formula	symmetry	method	remark	result
Mn6Ni16As7	Fm-3m	r2SCAN meta-GGA	-	ρ_calc 8.33 g/cm^3; ΔE vs. competing phases 4 meV/atom; E_coh 4.23 eV per atom; N(EF) 0.42 per eV per atom
(100)-oriented Fe3CoGa surface	Cm	RPBE	on the FeGa side of (100), next to Fe and Ga	DFT-RPBE energy of side-by-side H2 dissociation products 0.00 eV